Calculated properties

CdMgS2 (Cm)
functional: r2SCAN+D3(BJ)
remark: doubtful: it includes the strain energy of another functional's geometry
formation energy per atom: -1.3 eV/atom

LaCsTe2 (P63/mmc)
functional: PET-MAD-S 1.6 (machine-learned potential)
formation energy per atom: -1.8 eV/atom